When gaseous Al2Co(acac)4(OiPr)4 (from the C2/c crystal, 2 f.u. per primitive cell) is calculated with r²SCAN on an unrelaxed geometry taken from a crystal, the S = 1/2 − S = 3/2 energy difference is 83 kJ/mol and the S = 5/2 − S = 3/2 energy difference is 288 kJ/mol.